First-principles data

1. Mg2RuH6 [Fm-3m], +1% axial strain in the [111] direction: HSE06 calculated smallest direct gap 4.554 eV, energy relative to the unstrained cell 0.271 meV/atom, uniaxial stress, positive in tension 1.346 GPa
2. CuAlSiTe4 [I-4]: r²SCAN mean electron mass 0.53 electron masses
3. PbCd3S4 [Pm], +2.25% biaxial strain in the (001) plane: LC-ωPBE calculated band gap 6.18 eV
4. Ca6NAsBi2 [Fm-3m]: HSE06 calculated band gap 0.90 eV
5. Ba2CdSe2F2 [P-4m2]: r²SCAN bulk modulus 49 GPa
6. Fe3Pt2Ni [C2/m], at 6 GPa: r²SCAN volume 12.8 Å³ per atom
7. KNiRhCl6 [P312]: N12-SX net moment 0.22 μB per atom
8. cobalt cyanamide (CoCN2) [P63/mmc]: EV93 density of states within about 0.2 eV of the Fermi level 0.351 states/eV per atom
9. borane trimethylamine complex (C3H12BN) [R3m]: rVV10 calculated band gap 6.34 eV
10. InGa5P2As4 [Pm]: r²SCAN hole mass (harmonic mean over directions) 0.156 m_e
11. Yb2H3Br [P-3m1]: r²SCAN bulk modulus 54 GPa
12. ScCoSiC [Pmc21]: BEEF-vdW (remark: doubtful: it includes the strain energy of another functional's geometry) energy of formation -0.12 eV per atom
13. MnAu5 [Amm2]: PBEsol (remark: not the ground state) net moment 0.72 μB per atom
14. Ir3Co4 [R3m], +1% axial strain in the [1-100] direction: HSEsol calculated band gap 0.00 eV
15. LaVS4 [I41/a]: SevenNet-0 (machine-learned potential) volume 23.8 Å³ per atom
16. Ba2GaSb2 [Cmc21]: EV93 calculated band gap 0.00 eV
17. Mo2IrGe2 [P4/mbm]: PBEsol energy of formation 0.02 eV per atom
18. YLaAl4 [F-43m]: PBEsol volume 20.9 Å³ per atom
19. Mg2Co2Pb [P4/mbm]: HSE06 (remark: doubtful: the cell isn't fully relaxed) calculated band gap 0.00 eV
20. TaNb2Co2Al7 [Cm], -1.5% axial strain in the [010] direction: rMS-RPBEl calculated band gap 0.00 eV
21. Rh2Pt5 [C2/m]: PET-OMAD-S (machine-learned potential) bulk modulus 270 GPa
22. PtAu2Fe4 [Cmmm]: EAM (force field) lowest optical phonon at the zone centre (negative if imaginary) 28.88 cm⁻¹
23. PbSn4Se5 [C2/m], (001)-plane biaxial strain: +1.2%: HSE06 calculated band gap 0.00 eV
24. Fe5Pt3 [I-4m2], external pressure of 3 GPa: PBEsol density of states within about 0.2 eV of the Fermi level 1.029 states/eV per atom, spin polarisation near the Fermi level -25.37 %, largest spin moment on one atom 2.839 μB